Q: What does revPBE give for Sc2PI3 (P4/mmm)?
A: The formation energy is -0.8 eV per atom.

Q: What does PBEsol give for Pt8Ni3Co (Pm-3m, cubic)?
A: The formation energy is 0.3 eV per atom.

Task: estimate the PBE result for Mn2CdZnO4 (P4/mmm) (remark: not the ground state).
Answer: formation energy -1.1 eV per atom

Task: estimate the LDA result for Zn2PbBi (Pm) (remark: doubtful: it includes the strain energy of another functional's geometry).
Answer: formation energy 0.2 eV per atom

Q: What does PBE+U give for EuBi2S4 (Pnma)?
A: The formation energy is -1.2 eV per atom.

Q: What does PBE give for NbZrBa2O6 (P4/mmm, tetragonal) (remark: doubtful: it includes the strain energy of another functional's geometry)?
A: The formation energy is -3.0 eV per atom.

Task: estimate the BLYP result for perovskite CdCsF3.
Answer: formation energy -2.6 eV per atom

Q: What does PBEsol give for MnFePtPd (P4mm)?
A: The formation energy is -0.1 eV per atom.

Task: estimate the WC result for Ba2ZrHfO6 (P4/mmm).
Answer: formation energy -3.6 eV per atom

Task: estimate the r²SCAN result for Hg2CrO4 (I4/mmm) (remark: doubtful: it includes the strain energy of another functional's geometry).
Answer: formation energy -0.9 eV per atom

Q: What does MACE-MPA-0 (machine-learned potential) give for CaPdCoAs2 (I-4m2)?
A: The formation energy is -0.6 eV per atom.

Q: What does LDA give for AuInCl4 (C2/m) (remark: doubtful: it includes the strain energy of another functional's geometry)?
A: The formation energy is -0.8 eV per atom.

Task: estimate the PBE result for HfGeO4 (P4/mmm, tetragonal).
Answer: formation energy -2.1 eV per atom

Task: estimate the MACE-MPA-0 (machine-learned potential) result for Nb3SnPb2O9 (P-3m1, trigonal).
Answer: formation energy -2.0 eV per atom

Q: What does PBEsol give for SnSi3Ge4 (Pmm2)?
A: The formation energy is 0.0 eV per atom.

Q: What does PET-OMat-S (machine-learned potential) give for Ni3Pd2RuFe2 (Pmm2, orthorhombic)?
A: The formation energy is 0.0 eV per atom.

Q: What does PBEsol give for PbCdSeTe (P3m1) (remark: doubtful: it includes the strain energy of another functional's geometry)?
A: The formation energy is -0.3 eV per atom.

Q: What does rSCAN give for WMoIrAg (Pmm2) (remark: doubtful: it includes the strain energy of another functional's geometry)?
A: The formation energy is 0.2 eV per atom.

Task: estimate the MACE-MPA-0 (machine-learned potential) result for InGaS3 (R3c).
Answer: formation energy -0.5 eV per atom

Q: What does PBEsol give for PbInRh2La (I4mm, tetragonal)?
A: The formation energy is -0.4 eV per atom.

Q: What does LDA give for Ni5Co6Fe (P3m1, trigonal) (remark: doubtful: it includes the strain energy of another functional's geometry)?
A: The formation energy is 0.0 eV per atom.

Q: What does vdW-DF2 give for ordered Mg0.375Zn0.625O (Cm, monoclinic)?
A: The formation energy is -2.2 eV per atom.

Q: What does PBE give for Mn2Cu2AsSb (P2_1/m, monoclinic)?
A: The formation energy is 0.1 eV per atom.

Task: estimate the PBE result for AlCuCl4 (P-42c, tetragonal).
Answer: formation energy -1.2 eV per atom